{"formula": "ZrTiCo₂", "sg": "Fm3̄m", "xc": "r2SCAN", "magnetization M [μB per atom]": 0.5}
{"formula": "NbW₄", "sg": "R3̄m", "xc": "r²SCAN+rVV10", "atomic volume [Å³ per atom]": 16}
{"formula": "Mn₂Pd₃Sn", "sg": "C2/m", "xc": "r2SCAN", "remark": "the magnetic order is undecided", "maximum magnetic moment on an individual atom [Bohr magnetons]": 4.19, "saturation magnetisation μ_0M_s [T]": 0.00, "magnitude of the spin polarisation P at the Fermi energy [%]": 0.00, "E(lowest non-FM order) − E(FM) [meV per magnetic atom]": -25}
{"formula": "BaCu₄VO(PO₄)₄", "sg": "P42₁2", "xc": "r²SCAN+U+rVV10", "shear modulus [GPa]": 42, "elastic modulus [GPa]": 108}
{"formula": "Rb₂VO₃", "sg": "Cmcm", "xc": "HSE06", "calculated Eg [eV]": 3.5}
{"formula": "YCo₂Ge₂", "sg": "I4/mmm", "xc": "r2SCAN", "formation energy from the elements [eV per atom]": -0.6}
{"formula": "TiGeSi", "sg": "C2/c", "xc": "r2SCAN", "magnetization M [μB per atom]": 0.0}
{"formula": "Cd₄TeSe₃", "sg": "Pmm2", "xc": "r²SCAN+rVV10", "mass density [g/cm³]": 5.66, "ΔE vs. competing phases [meV/atom]": 8, "E_coh [eV per atom]": 2.66}
{"formula": "Nb₄Mo₃Ru", "sg": "Pmmm", "xc": "r2SCAN", "magnetization M [μB per atom]": 0.0}
{"formula": "4H-SiC", "xc": "r2SCAN", "mass density [g/cm³]": 3.22, "ΔE vs. competing phases [meV/atom]": -299, "E_coh [eV per atom]": 6.44, "expt.": "density = 3.21 g/cm³ (4H); SiC (zinc blende, F-43m): cohesive energy = 1185 kJ/mol, or 6.141 eV per atom"}
{"formula": "Na₂Mn₃O₇", "sg": "P1̄", "xc": "r²SCAN+U", "bulk modulus K [GPa]": 92}
{"formula": "NiP3", "sg": "Im-3", "xc": "r2SCAN", "bulk modulus K [GPa]": 127}
{"formula": "FePd15Sn4", "sg": "P4/mmm", "case": "(111) surface", "xc": "r2SCAN", "surface energy per unit area [J m⁻²]": 1.5}
{"formula": "ZnAl₂Se₂S₂", "sg": "Imma", "xc": "r2SCAN", "magnetization M [μB per atom]": 0.0}
{"formula": "Mn₅Ga", "sg": "Cmmm", "xc": "r2SCAN", "magnetization M [μB per atom]": 0.0}
{"formula": "Th3Si4", "sg": "Immm", "xc": "r2SCAN", "atomic volume [Å³ per atom]": 23}